Relaxed structures from a DFT study of the ligand transfer O* + CF4 → O-CF3* + F*, which hands F to a top Sn atom (originally bonded to 5 O) on bare rutile SnO2(110)

They can include metastable forms and reference structures, such as a clean host or a free molecule. Learned potentials proposed many of the starting structures, and made any amorphous part.

A slab (CF4O96Sn48), relaxed in r2SCAN+rVV10 with the first 72 atoms held:
149
Lattice="11.7086 0 0 4.0184 10.9974 0 0 0 30" pbc="T T F"
O 7.163 0.916 6
O 9.784 2.749 6
O 12.405 4.582 6
O 3.318 6.415 6
O 5.939 8.248 6
O 8.56 10.081 6
Sn 5.852 0 7.164
Sn 8.473 1.833 7.164
Sn 11.095 3.666 7.164
Sn 13.716 5.498 7.164
Sn 4.628 7.331 7.164
Sn 7.25 9.164 7.164
O 9.682 0.104 7.285
O 4.644 1.728 7.286
O 12.303 1.937 7.285
O 7.265 3.561 7.286
O 3.216 3.77 7.285
O 9.886 5.394 7.286
O 5.837 5.603 7.285
O 12.507 7.226 7.286
O 8.458 7.436 7.285
O 3.42 9.059 7.286
O 11.079 9.269 7.285
O 6.041 10.892 7.286
Sn 11.706 0 7.57
Sn 2.619 1.833 7.57
Sn 5.24 3.666 7.57
Sn 7.861 5.498 7.57
Sn 10.482 7.331 7.57
Sn 13.104 9.164 7.57
O 7.163 0.916 8.616
O 9.784 2.749 8.616
O 12.405 4.582 8.616
O 3.318 6.415 8.616
O 5.939 8.248 8.616
O 8.56 10.08 8.616
O 11.706 0 9.556
O 2.619 1.833 9.556
O 5.24 3.666 9.556
O 7.861 5.499 9.556
O 10.482 7.332 9.556
O 13.103 9.165 9.556
Sn 7.163 0.916 10.634
Sn 9.784 2.749 10.634
Sn 12.405 4.582 10.634
Sn 3.317 6.415 10.634
Sn 5.939 8.248 10.634
Sn 8.56 10.081 10.634
O 9.226 0.756 10.745
O 5.099 1.077 10.744
O 11.847 2.589 10.745
O 7.72 2.91 10.744
O 2.76 4.421 10.745
O 10.341 4.743 10.744
O 5.381 6.254 10.745
O 12.962 6.576 10.744
O 8.002 8.087 10.745
O 3.875 8.409 10.744
O 10.623 9.92 10.745
O 6.496 10.242 10.744
Sn 1.308 0.916 10.898
Sn 3.929 2.749 10.898
Sn 6.551 4.582 10.898
Sn 9.172 6.415 10.898
Sn 11.793 8.248 10.898
Sn 14.414 10.081 10.898
O 11.706 0 12.166
O 2.619 1.833 12.166
O 5.24 3.666 12.166
O 7.861 5.498 12.166
O 10.482 7.331 12.166
O 13.104 9.164 12.166
O 7.163 0.916 12.719
O 9.785 2.75 12.719
O 12.407 4.583 12.72
O 3.316 6.414 12.72
O 5.938 8.247 12.719
O 8.56 10.081 12.719
Sn 5.852 0 13.986
Sn 8.474 1.833 13.986
Sn 11.095 3.667 13.987
Sn 13.716 5.498 13.995
Sn 4.627 7.331 13.988
Sn 7.249 9.164 13.985
O 9.643 0.161 14.14
O 4.683 1.671 14.139
O 12.264 1.993 14.142
O 7.305 3.505 14.138
O 3.177 3.825 14.145
O 9.924 5.338 14.141
O 5.798 5.659 14.142
O 12.546 7.171 14.143
O 8.418 7.492 14.14
O 3.459 9.005 14.141
O 11.039 9.325 14.14
O 6.08 10.835 14.139
Sn 2.619 1.831 14.249
Sn 5.242 3.665 14.249
Sn 10.482 7.331 14.249
Sn 13.104 9.165 14.249
Sn 11.706 0 14.251
Sn 7.861 5.499 14.251
O 7.163 0.916 15.329
O 9.783 2.749 15.329
O 12.399 4.582 15.33
O 3.32 6.421 15.332
O 5.94 8.248 15.329
O 8.559 10.081 15.329
O -0.001 -0.001 16.269
O 2.623 1.817 16.266
O 5.253 3.656 16.266
O 7.861 5.497 16.269
O 10.476 7.336 16.266
O 13.101 9.172 16.266
Sn 7.163 0.916 17.312
Sn 9.784 2.749 17.312
Sn 12.407 4.581 17.318
Sn 3.318 6.413 17.321
Sn 5.939 8.247 17.312
Sn 8.56 10.08 17.312
O 2.726 4.47 17.537
O 9.188 0.811 17.601
O 5.138 1.02 17.602
O 11.808 2.643 17.602
O 7.759 2.853 17.606
O 10.38 4.686 17.599
O 5.344 6.311 17.602
O 12.999 6.522 17.576
O 7.964 8.142 17.602
O 3.915 8.353 17.599
O 10.585 9.975 17.604
O 6.536 10.185 17.607
Sn 1.308 0.917 17.72
Sn 3.929 2.75 17.704
Sn 6.55 4.582 17.72
Sn 9.172 6.413 17.717
Sn 11.793 8.247 17.707
Sn 14.416 10.08 17.717
O 2.616 1.846 18.881
O 5.228 3.674 18.881
O 7.864 5.496 18.886
O 10.491 7.324 18.881
O 13.107 9.155 18.881
O 15.725 10.996 18.887
F 2.947 6.131 20.02
F 12.875 4.864 20.055
C 13.552 5.812 20.729
F 12.805 6.868 20.875
F 2.215 5.325 21.884

A slab (CF4O96Sn48), relaxed in r2SCAN+rVV10 with the first 72 atoms held:
149
Lattice="11.7086 0 0 4.0184 10.9974 0 0 0 30" pbc="T T F"
O 7.163 0.916 6
O 9.784 2.749 6
O 12.405 4.582 6
O 3.318 6.415 6
O 5.939 8.248 6
O 8.56 10.081 6
Sn 5.852 0 7.164
Sn 8.473 1.833 7.164
Sn 11.095 3.666 7.164
Sn 13.716 5.498 7.164
Sn 4.628 7.331 7.164
Sn 7.25 9.164 7.164
O 9.682 0.104 7.285
O 4.644 1.728 7.286
O 12.303 1.937 7.285
O 7.265 3.561 7.286
O 3.216 3.77 7.285
O 9.886 5.394 7.286
O 5.837 5.603 7.285
O 12.507 7.226 7.286
O 8.458 7.436 7.285
O 3.42 9.059 7.286
O 11.079 9.269 7.285
O 6.041 10.892 7.286
Sn 11.706 0 7.57
Sn 2.619 1.833 7.57
Sn 5.24 3.666 7.57
Sn 7.861 5.498 7.57
Sn 10.482 7.331 7.57
Sn 13.104 9.164 7.57
O 7.163 0.916 8.616
O 9.784 2.749 8.616
O 12.405 4.582 8.616
O 3.318 6.415 8.616
O 5.939 8.248 8.616
O 8.56 10.08 8.616
O 11.706 0 9.556
O 2.619 1.833 9.556
O 5.24 3.666 9.556
O 7.861 5.499 9.556
O 10.482 7.332 9.556
O 13.103 9.165 9.556
Sn 7.163 0.916 10.634
Sn 9.784 2.749 10.634
Sn 12.405 4.582 10.634
Sn 3.317 6.415 10.634
Sn 5.939 8.248 10.634
Sn 8.56 10.081 10.634
O 9.226 0.756 10.745
O 5.099 1.077 10.744
O 11.847 2.589 10.745
O 7.72 2.91 10.744
O 2.76 4.421 10.745
O 10.341 4.743 10.744
O 5.381 6.254 10.745
O 12.962 6.576 10.744
O 8.002 8.087 10.745
O 3.875 8.409 10.744
O 10.623 9.92 10.745
O 6.496 10.242 10.744
Sn 1.308 0.916 10.898
Sn 3.929 2.749 10.898
Sn 6.551 4.582 10.898
Sn 9.172 6.415 10.898
Sn 11.793 8.248 10.898
Sn 14.414 10.081 10.898
O 11.706 0 12.166
O 2.619 1.833 12.166
O 5.24 3.666 12.166
O 7.861 5.498 12.166
O 10.482 7.331 12.166
O 13.104 9.164 12.166
O 7.162 0.917 12.718
O 9.787 2.752 12.719
O 12.405 4.583 12.722
O 3.314 6.413 12.719
O 5.939 8.249 12.717
O 8.559 10.082 12.719
Sn 5.852 0 13.986
Sn 8.474 1.834 13.982
Sn 11.097 3.668 13.995
Sn 13.713 5.497 13.995
Sn 4.627 7.331 13.982
Sn 7.249 9.165 13.986
O 9.642 0.161 14.139
O 4.683 1.672 14.14
O 12.264 1.993 14.143
O 7.304 3.505 14.14
O 3.177 3.826 14.143
O 9.924 5.339 14.144
O 5.797 5.66 14.139
O 12.546 7.172 14.144
O 8.418 7.493 14.14
O 3.459 9.004 14.14
O 11.039 9.326 14.14
O 6.08 10.836 14.14
Sn 11.706 0 14.249
Sn 2.619 1.833 14.249
Sn 5.24 3.666 14.249
Sn 7.861 5.499 14.25
Sn 10.482 7.332 14.25
Sn 13.103 9.165 14.25
O 7.163 0.917 15.328
O 9.78 2.746 15.326
O 12.405 4.581 15.342
O 3.322 6.417 15.325
O 5.938 8.248 15.327
O 8.56 10.081 15.329
O 2.623 1.827 16.266
O 5.244 3.664 16.267
O 7.856 5.502 16.268
O 10.476 7.34 16.267
O 13.102 9.172 16.268
O 4.016 10.993 16.267
Sn 7.162 0.916 17.311
Sn 9.782 2.75 17.307
Sn 12.405 4.583 17.339
Sn 3.318 6.417 17.306
Sn 5.939 8.249 17.311
Sn 8.56 10.08 17.312
O 9.186 0.812 17.602
O 5.136 1.021 17.602
O 11.804 2.64 17.588
O 7.757 2.854 17.6
O 2.727 4.48 17.587
O 10.373 4.686 17.582
O 5.342 6.312 17.6
O 13.005 6.527 17.577
O 7.963 8.144 17.602
O 3.915 8.355 17.599
O 10.584 9.976 17.603
O 6.535 10.187 17.602
Sn 1.305 0.917 17.71
Sn 3.929 2.752 17.71
Sn 6.55 4.583 17.719
Sn 9.172 6.413 17.715
Sn 11.795 8.246 17.715
Sn 14.413 10.081 17.719
O 11.706 0.003 18.885
O 2.608 1.847 18.877
O 5.236 3.667 18.885
O 7.861 5.499 18.885
O 10.488 7.324 18.882
O 13.104 9.162 18.886
F 12.393 4.697 19.859
F 12.23 2.74 20.795
C 12.758 3.929 20.942
F 2.354 3.881 20.986
F 12.278 4.521 22.01

A slab (CF4O96Sn48), relaxed in r2SCAN+rVV10 with the first 72 atoms held:
149
Lattice="11.7086 0 0 4.0184 10.9974 0 0 0 30" pbc="T T F"
O 7.163 0.916 6
O 9.784 2.749 6
O 12.405 4.582 6
O 3.318 6.415 6
O 5.939 8.248 6
O 8.56 10.081 6
Sn 5.852 0 7.164
Sn 8.473 1.833 7.164
Sn 11.095 3.666 7.164
Sn 13.716 5.498 7.164
Sn 4.628 7.331 7.164
Sn 7.25 9.164 7.164
O 9.682 0.104 7.285
O 4.644 1.728 7.286
O 12.303 1.937 7.285
O 7.265 3.561 7.286
O 3.216 3.77 7.285
O 9.886 5.394 7.286
O 5.837 5.603 7.285
O 12.507 7.226 7.286
O 8.458 7.436 7.285
O 3.42 9.059 7.286
O 11.079 9.269 7.285
O 6.041 10.892 7.286
Sn 11.706 0 7.57
Sn 2.619 1.833 7.57
Sn 5.24 3.666 7.57
Sn 7.861 5.498 7.57
Sn 10.482 7.331 7.57
Sn 13.104 9.164 7.57
O 7.163 0.916 8.616
O 9.784 2.749 8.616
O 12.405 4.582 8.616
O 3.318 6.415 8.616
O 5.939 8.248 8.616
O 8.56 10.08 8.616
O 11.706 0 9.556
O 2.619 1.833 9.556
O 5.24 3.666 9.556
O 7.861 5.499 9.556
O 10.482 7.332 9.556
O 13.103 9.165 9.556
Sn 7.163 0.916 10.634
Sn 9.784 2.749 10.634
Sn 12.405 4.582 10.634
Sn 3.317 6.415 10.634
Sn 5.939 8.248 10.634
Sn 8.56 10.081 10.634
O 9.226 0.756 10.745
O 5.099 1.077 10.744
O 11.847 2.589 10.745
O 7.72 2.91 10.744
O 2.76 4.421 10.745
O 10.341 4.743 10.744
O 5.381 6.254 10.745
O 12.962 6.576 10.744
O 8.002 8.087 10.745
O 3.875 8.409 10.744
O 10.623 9.92 10.745
O 6.496 10.242 10.744
Sn 1.308 0.916 10.898
Sn 3.929 2.749 10.898
Sn 6.551 4.582 10.898
Sn 9.172 6.415 10.898
Sn 11.793 8.248 10.898
Sn 14.414 10.081 10.898
O 11.706 0 12.166
O 2.619 1.833 12.166
O 5.24 3.666 12.166
O 7.861 5.498 12.166
O 10.482 7.331 12.166
O 13.104 9.164 12.166
O 7.138 0.933 12.716
O 9.814 2.761 12.725
O 12.41 4.575 12.749
O 3.296 6.391 12.725
O 5.932 8.276 12.716
O 8.545 10.102 12.727
Sn 5.847 0.001 14.004
Sn 8.479 1.84 13.961
Sn 4.619 7.329 13.961
Sn 7.25 9.169 14.004
O 9.633 0.158 14.098
O 7.311 3.514 14.125
Sn 11.107 3.684 14.055
Sn 13.694 5.493 14.055
O 5.803 5.667 14.098
O 8.415 7.499 14.121
O 3.448 9 14.125
O 11.035 9.33 14.121
O 4.671 1.679 14.188
Sn 2.614 1.84 14.25
O 12.274 1.987 14.18
Sn 5.252 3.681 14.212
O 3.179 3.815 14.18
O 9.919 5.348 14.16
O 12.539 7.18 14.16
O 6.078 10.85 14.188
Sn 15.707 10.991 14.212
Sn 7.86 5.509 14.251
Sn 10.477 7.339 14.256
Sn 13.094 9.169 14.251
O 7.181 0.912 15.317
O 9.769 2.722 15.32
O 3.348 6.42 15.32
O 5.936 8.229 15.317
O 12.406 4.58 15.423
O 8.569 10.068 15.353
O 5.309 3.725 16.213
O 15.645 10.953 16.213
O 2.609 1.847 16.343
O 7.828 5.555 16.271
O 10.442 7.389 16.271
O 13.062 9.216 16.271
Sn 7.167 0.922 17.3
Sn 9.785 2.745 17.304
Sn 3.321 6.413 17.304
Sn 5.932 8.246 17.3
Sn 8.542 10.106 17.357
Sn 1.202 0.863 17.54
O 5.123 1.077 17.46
O 11.808 2.583 17.497
Sn 4.016 2.831 17.54
O 2.779 4.456 17.497
Sn 12.392 4.601 17.52
O 10.323 4.67 17.495
O 13.037 6.567 17.495
O 6.488 10.219 17.458
O 9.184 0.813 17.625
O 7.752 2.859 17.579
O 5.342 6.314 17.625
O 3.912 8.361 17.579
Sn 6.583 4.609 17.731
Sn 9.177 6.417 17.72
O 7.937 8.178 17.672
Sn 11.79 8.244 17.72
O 10.561 10.013 17.672
Sn 14.378 10.059 17.731
O 5.249 3.634 18.842
O 4.044 10.978 18.842
O 2.74 1.66 18.931
O 7.87 5.516 18.904
O 10.495 7.314 18.879
O 13.084 9.162 18.904
F 12.471 4.487 19.436
F 7.995 10.884 19.666
C 3.177 1.034 20.014
F 3.979 1.776 20.749
F 2.205 0.54 20.751

A slab (CF4O96Sn48), relaxed in r2SCAN+rVV10 with the first 72 atoms held:
149
Lattice="11.7086 0 0 4.0184 10.9974 0 0 0 30" pbc="T T F"
O 7.163 0.916 6
O 9.784 2.749 6
O 12.405 4.582 6
O 3.318 6.415 6
O 5.939 8.248 6
O 8.56 10.081 6
Sn 5.852 0 7.164
Sn 8.473 1.833 7.164
Sn 11.095 3.666 7.164
Sn 13.716 5.498 7.164
Sn 4.628 7.331 7.164
Sn 7.25 9.164 7.164
O 9.682 0.104 7.285
O 4.644 1.728 7.286
O 12.303 1.937 7.285
O 7.265 3.561 7.286
O 3.216 3.77 7.285
O 9.886 5.394 7.286
O 5.837 5.603 7.285
O 12.507 7.226 7.286
O 8.458 7.436 7.285
O 3.42 9.059 7.286
O 11.079 9.269 7.285
O 6.041 10.892 7.286
Sn 11.706 0 7.57
Sn 2.619 1.833 7.57
Sn 5.24 3.666 7.57
Sn 7.861 5.498 7.57
Sn 10.482 7.331 7.57
Sn 13.104 9.164 7.57
O 7.163 0.916 8.616
O 9.784 2.749 8.616
O 12.405 4.582 8.616
O 3.318 6.415 8.616
O 5.939 8.248 8.616
O 8.56 10.08 8.616
O 11.706 0 9.556
O 2.619 1.833 9.556
O 5.24 3.666 9.556
O 7.861 5.499 9.556
O 10.482 7.332 9.556
O 13.103 9.165 9.556
Sn 7.163 0.916 10.634
Sn 9.784 2.749 10.634
Sn 12.405 4.582 10.634
Sn 3.317 6.415 10.634
Sn 5.939 8.248 10.634
Sn 8.56 10.081 10.634
O 9.226 0.756 10.745
O 5.099 1.077 10.744
O 11.847 2.589 10.745
O 7.72 2.91 10.744
O 2.76 4.421 10.745
O 10.341 4.743 10.744
O 5.381 6.254 10.745
O 12.962 6.576 10.744
O 8.002 8.087 10.745
O 3.875 8.409 10.744
O 10.623 9.92 10.745
O 6.496 10.242 10.744
Sn 1.308 0.916 10.898
Sn 3.929 2.749 10.898
Sn 6.551 4.582 10.898
Sn 9.172 6.415 10.898
Sn 11.793 8.248 10.898
Sn 14.414 10.081 10.898
O 11.706 0 12.166
O 2.619 1.833 12.166
O 5.24 3.666 12.166
O 7.861 5.498 12.166
O 10.482 7.331 12.166
O 13.104 9.164 12.166
O 7.144 0.929 12.716
O 9.815 2.758 12.725
O 12.411 4.573 12.748
O 3.298 6.389 12.725
O 5.933 8.27 12.716
O 8.548 10.097 12.724
Sn 5.85 0 13.997
Sn 8.48 1.839 13.964
Sn 4.62 7.327 13.964
Sn 7.25 9.166 13.998
O 9.635 0.157 14.108
O 7.311 3.511 14.12
Sn 11.109 3.681 14.054
Sn 13.696 5.49 14.054
O 5.803 5.665 14.108
O 8.416 7.497 14.127
O 3.451 8.999 14.12
O 11.036 9.329 14.126
O 4.672 1.675 14.179
O 12.274 1.984 14.182
Sn 5.253 3.676 14.215
O 3.181 3.813 14.183
O 9.921 5.346 14.155
O 12.54 7.178 14.155
O 6.081 10.847 14.18
Sn 15.71 10.989 14.214
Sn 2.616 1.837 14.251
Sn 7.862 5.505 14.251
Sn 10.479 7.336 14.255
Sn 13.097 9.165 14.251
O 7.172 0.916 15.321
O 9.766 2.725 15.319
O 3.346 6.423 15.319
O 5.935 8.239 15.322
O 8.566 10.072 15.344
O 12.406 4.581 15.421
O 5.316 3.698 16.217
O 15.669 10.937 16.217
O 2.621 1.828 16.339
O 7.835 5.541 16.269
O 10.447 7.382 16.269
O 13.073 9.204 16.269
Sn 7.165 0.92 17.306
Sn 9.786 2.74 17.304
Sn 3.325 6.41 17.304
Sn 5.935 8.247 17.306
Sn 8.555 10.088 17.336
O 5.116 1.057 17.516
O 11.808 2.578 17.481
O 2.783 4.455 17.48
Sn 12.398 4.593 17.518
O 10.328 4.664 17.5
O 13.04 6.561 17.499
O 6.509 10.218 17.518
O 9.185 0.807 17.611
Sn 1.21 0.865 17.554
Sn 4.011 2.824 17.554
O 7.754 2.853 17.592
O 5.347 6.31 17.611
O 3.917 8.357 17.591
Sn 6.584 4.604 17.73
Sn 9.182 6.407 17.718
O 7.945 8.166 17.651
Sn 11.797 8.235 17.718
O 10.57 10.001 17.651
Sn 14.382 10.056 17.73
O 5.25 3.637 18.844
O 4.038 10.98 18.844
O 2.678 1.748 18.926
O 7.87 5.516 18.902
O 10.495 7.313 18.876
O 13.084 9.162 18.902
F 12.478 4.479 19.432
F 3.851 0.079 19.881
C 3.057 1.206 20.092
F 2.023 0.793 20.803
F 3.79 2.039 20.809

A slab (CF4O96Sn48), relaxed in r2SCAN+rVV10 with the first 72 atoms held:
149
Lattice="11.7086 0 0 4.0184 10.9974 0 0 0 30" pbc="T T F"
O 7.163 0.916 6
O 9.784 2.749 6
O 12.405 4.582 6
O 3.318 6.415 6
O 5.939 8.248 6
O 8.56 10.081 6
Sn 5.852 0 7.164
Sn 8.473 1.833 7.164
Sn 11.095 3.666 7.164
Sn 13.716 5.498 7.164
Sn 4.628 7.331 7.164
Sn 7.25 9.164 7.164
O 9.682 0.104 7.285
O 4.644 1.728 7.286
O 12.303 1.937 7.285
O 7.265 3.561 7.286
O 3.216 3.77 7.285
O 9.886 5.394 7.286
O 5.837 5.603 7.285
O 12.507 7.226 7.286
O 8.458 7.436 7.285
O 3.42 9.059 7.286
O 11.079 9.269 7.285
O 6.041 10.892 7.286
Sn 11.706 0 7.57
Sn 2.619 1.833 7.57
Sn 5.24 3.666 7.57
Sn 7.861 5.498 7.57
Sn 10.482 7.331 7.57
Sn 13.104 9.164 7.57
O 7.163 0.916 8.616
O 9.784 2.749 8.616
O 12.405 4.582 8.616
O 3.318 6.415 8.616
O 5.939 8.248 8.616
O 8.56 10.08 8.616
O 11.706 0 9.556
O 2.619 1.833 9.556
O 5.24 3.666 9.556
O 7.861 5.499 9.556
O 10.482 7.332 9.556
O 13.103 9.165 9.556
Sn 7.163 0.916 10.634
Sn 9.784 2.749 10.634
Sn 12.405 4.582 10.634
Sn 3.317 6.415 10.634
Sn 5.939 8.248 10.634
Sn 8.56 10.081 10.634
O 9.226 0.756 10.745
O 5.099 1.077 10.744
O 11.847 2.589 10.745
O 7.72 2.91 10.744
O 2.76 4.421 10.745
O 10.341 4.743 10.744
O 5.381 6.254 10.745
O 12.962 6.576 10.744
O 8.002 8.087 10.745
O 3.875 8.409 10.744
O 10.623 9.92 10.745
O 6.496 10.242 10.744
Sn 1.308 0.916 10.898
Sn 3.929 2.749 10.898
Sn 6.551 4.582 10.898
Sn 9.172 6.415 10.898
Sn 11.793 8.248 10.898
Sn 14.414 10.081 10.898
O 11.706 0 12.166
O 2.619 1.833 12.166
O 5.24 3.666 12.166
O 7.861 5.498 12.166
O 10.482 7.331 12.166
O 13.104 9.164 12.166
O 7.182 0.899 12.716
O 9.819 2.745 12.73
O 12.413 4.558 12.748
O 3.295 6.408 12.726
O 5.935 8.254 12.716
O 8.552 10.084 12.721
Sn 8.486 1.837 13.978
Sn 4.624 7.321 13.969
Sn 7.251 9.159 13.99
Sn 9.874 10.996 13.985
O 4.694 1.671 14.102
O 7.308 3.504 14.116
Sn 11.11 3.674 14.065
O 9.92 5.34 14.143
Sn 13.701 5.484 14.051
O 5.8 5.657 14.138
O 12.538 7.169 14.124
O 8.415 7.491 14.14
O 11.033 9.322 14.132
O 9.657 0.151 14.18
Sn 2.635 1.836 14.217
O 12.27 1.969 14.202
O 3.192 3.825 14.152
O 3.462 9.011 14.154
Sn 13.096 9.151 14.214
O 6.073 10.832 14.159
Sn 4.02 10.988 14.245
Sn 5.253 3.662 14.251
Sn 7.863 5.493 14.25
Sn 10.48 7.323 14.255
O 7.154 0.924 15.32
O 9.751 2.742 15.331
O 3.332 6.455 15.324
O 5.93 8.253 15.324
O 8.547 10.092 15.337
O 12.406 4.592 15.416
O 2.728 1.791 16.215
O 13.071 9.118 16.217
O 5.309 3.621 16.269
O 7.839 5.504 16.267
O 10.461 7.339 16.269
O 4.056 10.915 16.341
Sn 7.161 0.904 17.304
Sn 9.8 2.723 17.328
Sn 3.321 6.418 17.309
Sn 5.956 8.227 17.304
Sn 8.556 10.086 17.324
O 11.819 2.56 17.378
O 2.796 4.478 17.449
O 9.203 0.755 17.474
Sn 1.388 0.981 17.547
O 10.341 4.647 17.519
Sn 12.421 4.568 17.517
O 13.037 6.562 17.53
O 5.139 1.015 17.63
O 5.339 6.314 17.593
O 7.968 8.155 17.602
O 10.589 9.964 17.584
Sn 14.334 10.013 17.563
O 6.494 10.189 17.643
Sn 3.961 2.785 17.722
O 7.78 2.811 17.663
Sn 6.571 4.57 17.725
Sn 9.183 6.376 17.714
Sn 11.777 8.205 17.723
O 3.933 8.393 17.654
O 2.608 1.828 18.827
O 13.099 9.192 18.846
O 5.263 3.672 18.902
O 7.843 5.523 18.888
O 10.466 7.317 18.888
O 11.595 0.155 18.952
F 12.444 4.464 19.43
F 10.383 1.922 19.707
C 11.156 0.794 20.042
F 10.355 0.033 20.771
F 12.144 1.249 20.784

A slab (CF4O96Sn48), relaxed in r2SCAN+rVV10 with the first 72 atoms held:
149
Lattice="11.7086 0 0 4.0184 10.9974 0 0 0 30" pbc="T T F"
O 7.163 0.916 6
O 9.784 2.749 6
O 12.405 4.582 6
O 3.318 6.415 6
O 5.939 8.248 6
O 8.56 10.081 6
Sn 5.852 0 7.164
Sn 8.473 1.833 7.164
Sn 11.095 3.666 7.164
Sn 13.716 5.498 7.164
Sn 4.628 7.331 7.164
Sn 7.25 9.164 7.164
O 9.682 0.104 7.285
O 4.644 1.728 7.286
O 12.303 1.937 7.285
O 7.265 3.561 7.286
O 3.216 3.77 7.285
O 9.886 5.394 7.286
O 5.837 5.603 7.285
O 12.507 7.226 7.286
O 8.458 7.436 7.285
O 3.42 9.059 7.286
O 11.079 9.269 7.285
O 6.041 10.892 7.286
Sn 11.706 0 7.57
Sn 2.619 1.833 7.57
Sn 5.24 3.666 7.57
Sn 7.861 5.498 7.57
Sn 10.482 7.331 7.57
Sn 13.104 9.164 7.57
O 7.163 0.916 8.616
O 9.784 2.749 8.616
O 12.405 4.582 8.616
O 3.318 6.415 8.616
O 5.939 8.248 8.616
O 8.56 10.08 8.616
O 11.706 0 9.556
O 2.619 1.833 9.556
O 5.24 3.666 9.556
O 7.861 5.499 9.556
O 10.482 7.332 9.556
O 13.103 9.165 9.556
Sn 7.163 0.916 10.634
Sn 9.784 2.749 10.634
Sn 12.405 4.582 10.634
Sn 3.317 6.415 10.634
Sn 5.939 8.248 10.634
Sn 8.56 10.081 10.634
O 9.226 0.756 10.745
O 5.099 1.077 10.744
O 11.847 2.589 10.745
O 7.72 2.91 10.744
O 2.76 4.421 10.745
O 10.341 4.743 10.744
O 5.381 6.254 10.745
O 12.962 6.576 10.744
O 8.002 8.087 10.745
O 3.875 8.409 10.744
O 10.623 9.92 10.745
O 6.496 10.242 10.744
Sn 1.308 0.916 10.898
Sn 3.929 2.749 10.898
Sn 6.551 4.582 10.898
Sn 9.172 6.415 10.898
Sn 11.793 8.248 10.898
Sn 14.414 10.081 10.898
O 11.706 0 12.166
O 2.619 1.833 12.166
O 5.24 3.666 12.166
O 7.861 5.498 12.166
O 10.482 7.331 12.166
O 13.104 9.164 12.166
O 7.144 0.929 12.716
O 9.815 2.758 12.725
O 12.411 4.573 12.748
O 3.298 6.389 12.725
O 5.933 8.27 12.716
O 8.548 10.097 12.724
Sn 5.85 0 13.998
Sn 8.48 1.839 13.964
Sn 4.62 7.327 13.964
Sn 7.25 9.166 13.998
O 9.635 0.157 14.108
O 7.311 3.511 14.12
Sn 11.109 3.681 14.054
Sn 13.696 5.49 14.054
O 5.803 5.665 14.108
O 8.416 7.497 14.126
O 3.451 8.999 14.12
O 11.036 9.33 14.126
O 4.672 1.675 14.18
O 12.274 1.985 14.183
Sn 5.253 3.677 14.214
O 3.181 3.813 14.183
O 9.921 5.346 14.156
O 12.54 7.178 14.156
O 6.081 10.848 14.18
Sn 15.71 10.989 14.214
Sn 2.616 1.838 14.251
Sn 7.862 5.505 14.251
Sn 10.479 7.336 14.255
Sn 13.097 9.166 14.251
O 7.172 0.916 15.321
O 9.766 2.725 15.319
O 3.346 6.423 15.319
O 5.936 8.239 15.322
O 8.566 10.072 15.344
O 12.406 4.581 15.42
O 5.316 3.699 16.217
O 15.668 10.937 16.217
O 2.621 1.829 16.339
O 7.835 5.541 16.269
O 10.447 7.382 16.269
O 13.072 9.204 16.269
Sn 7.165 0.92 17.306
Sn 9.786 2.741 17.304
Sn 3.325 6.411 17.304
Sn 5.935 8.247 17.306
Sn 8.555 10.088 17.337
O 5.116 1.057 17.515
O 11.808 2.578 17.481
O 2.783 4.455 17.481
Sn 12.397 4.593 17.518
O 10.328 4.665 17.499
O 13.04 6.561 17.499
O 6.509 10.219 17.517
O 9.185 0.807 17.611
Sn 1.21 0.866 17.554
Sn 4.011 2.824 17.554
O 7.754 2.853 17.591
O 5.347 6.311 17.611
O 3.916 8.358 17.591
Sn 6.584 4.604 17.73
Sn 9.182 6.407 17.718
O 7.944 8.166 17.651
Sn 11.797 8.236 17.718
O 10.57 10.002 17.652
Sn 14.382 10.057 17.73
O 5.249 3.638 18.844
O 4.038 10.98 18.844
O 2.678 1.748 18.926
O 7.87 5.516 18.902
O 10.494 7.314 18.877
O 13.084 9.163 18.902
F 12.478 4.478 19.432
F 3.852 0.076 19.877
C 3.058 1.204 20.091
F 2.025 0.791 20.803
F 3.794 2.035 20.807
